A Si dangling bond (backed by two Si and one Ge, a model of the Pb1 centre) near the interface of SiO$_2$ on pseudomorphic Si$_{0.75}$Ge$_{0.25}$(001) with the in-plane lattice constant of Si (1.0 Å into the Si0.75Ge0.25 from interface 1, total charge +1, reaction: Si-H + H in a bond of the channel → bare Si + H2) was studied in r2SCAN + harmonic transition-state theory (remark: one path at one site in one model; an end point may not be fully relaxed; only H's modes are counted; no tunnelling; the same calculation in HSE06 missed its lab check), where its k$_r$,H/k$_r$,D at 125 °C equals 2.5 and its k$_r$,H/k$_r$,D at 400 °C equals 2.2.
Within r2SCAN + harmonic transition-state theory, Si dangling bond back-bonded to two N and one O near the Si$_2$N$_2$O/Si(001) interface (3.5 Å into the amorphous Si2N2O from interface 1, total charge 0, reaction: Si• + HCl → Si-Cl + H) (remark: one path at one site in one model; an end point may not be fully relaxed; more than one step, with one saddle converged; the products have a lower arrangement; only H's modes are counted; no tunnelling; not checked against measurements) is found to have a k$_r$,H/k$_r$,D at 125 °C of 1.4 and a k$_r$,H/k$_r$,D at 400 °C of 1.4.
Within r2SCAN + harmonic transition-state theory, an O vacancy near the interface of amorphous HfO2 on amorphous InGaZnO4 (2.0 Å into the amorphous InGaZnO4 from interface 2, total charge +1, reaction: H in the O vacancy → the vacancy + H on a nearby anion) (remark: one path at one site in one model; only H's modes are counted; no tunnelling; not checked against measurements) is found to have a k$_r$,H/k$_r$,D at 125 °C of 5.4 and a k$_r$,H/k$_r$,D at 400 °C of 2.7.
an O vacancy near the interface of amorphous HfO2 on amorphous In3GaZn2O8 (0.1 Å into the amorphous HfO2 from interface 1, total charge +2, reaction: H in the O vacancy + H on a nearby anion → the vacancy + H2) was studied in r2SCAN + harmonic transition-state theory (remark: one path at one site in one model; the products have a lower arrangement; only H's modes are counted, with one too many at the saddle; no tunnelling; not checked against measurements), where its k$_r$,H/k$_r$,D at 125 °C equals 1.5 and its k$_r$,H/k$_r$,D at 400 °C equals 1.4.
an N dangling bond (backed by two Si) near the interface of Si3N4 on the polar faces of GaN (3.3 Å into the amorphous Si3N4 from interface 2, the N face, (000-1), of GaN against Si3N4, total charge 0, reaction: N-H → bare N + H on a nearby anion) was studied in r2SCAN + harmonic transition-state theory (remark: one path at one site in one model; only H's modes are counted; no tunnelling; not checked against measurements), where its k$_r$,H/k$_r$,D at 125 °C equals 3.3 and its k$_r$,H/k$_r$,D at 400 °C equals 2.1.
an ordinary bond between two C atoms close to where SiO$_2$ meets the polar faces of 4H-SiC (interface model 4) (1.1 Å into the 4H-SiC from interface 1, the Si face, (0001), of 4H-SiC against SiO2, total charge 0, reaction: C-C + HCl → C-Cl + H-C) was studied in r2SCAN + harmonic transition-state theory (remark: one path at one site in one model; the end is hardly a minimum; only H's modes are counted, with one too many at the saddle; no tunnelling; not checked against measurements), where its k$_r$,H/k$_r$,D at 125 °C equals 1.1 and its k$_r$,H/k$_r$,D at 400 °C equals 1.1.